First-principles data

- NaCNS (Pnma), (010) surface plane, d_slab = 10.0 Å: DFT-LDA electron affinity 1.86 eV